Cs2CrCl6 in Fm-3m
functional: r2SCAN+U+rVV10
volume: 28.5 Å³/atom